Simulation summary

NaIrS2 (P63/mmc); r2SCAN+rVV10; lowest zone-center optical phonon frequency 27 1/cm; frequency of the highest optical mode at the Γ point (LO–TO splitting included) 356 1/cm
Te7O12F4 (C2, #5); r2SCAN+rVV10; lowest zone-center optical phonon frequency 20 1/cm; frequency of the highest optical mode at the Γ point (LO–TO splitting included) 824 1/cm; minimum principal static dielectric constant εs,min 13.27
GaSbO3 (R3m, #160); r2SCAN+rVV10; lowest zone-center optical phonon frequency 190 1/cm; frequency of the highest optical mode at the Γ point (LO–TO splitting included) 692 1/cm
KB2PO6 (Cc); r2SCAN+rVV10; lowest zone-center optical phonon frequency 62 1/cm; frequency of the highest optical mode at the Γ point (LO–TO splitting included) 1464 1/cm
La2CI2 (R-3m, #166); r2SCAN+D4; lowest zone-center optical phonon frequency -124 1/cm; frequency of the highest optical mode at the Γ point (LO–TO splitting included) 451 1/cm
Ta2Tl4Se11 (P-1, #2); r2SCAN+rVV10; lowest zone-center optical phonon frequency 20 1/cm; frequency of the highest optical mode at the Γ point (LO–TO splitting included) 288 1/cm
Rb2BiSbTe4 (P2/m); r2SCAN+rVV10; lowest zone-center optical phonon frequency 36 1/cm; frequency of the highest optical mode at the Γ point (LO–TO splitting included) 155 1/cm
HfLu2Rb2O6 (Cm, #8); r2SCAN+rVV10; lowest zone-center optical phonon frequency 54 1/cm; frequency of the highest optical mode at the Γ point (LO–TO splitting included) 600 1/cm
LuOAt (C2/m, #12); r2SCAN+D4; lowest zone-center optical phonon frequency 16 1/cm; frequency of the highest optical mode at the Γ point (LO–TO splitting included) 552 1/cm
AlInNa2S4 (I-4, #82); r2SCAN+rVV10; lowest zone-center optical phonon frequency 93 1/cm; frequency of the highest optical mode at the Γ point (LO–TO splitting included) 492 1/cm; average frequency ω_avg of the polar lattice vibrations 180 1/cm
AgBTe2 (I-42d); r2SCAN+rVV10; lowest zone-center optical phonon frequency 28 1/cm; frequency of the highest optical mode at the Γ point (LO–TO splitting included) 530 1/cm
perovskite ZnKF3; r2SCAN+rVV10; lowest zone-center optical phonon frequency 137 1/cm; frequency of the highest optical mode at the Γ point (LO–TO splitting included) 512 1/cm